DFT results

[rev-vdW-DF2] PF2(ads) on Ir(111): minimum adsorbate–surface P–Ir distance = 2.23 angstrom, intramolecular F–P bond length of the adsorbed species = 1.59 angstrom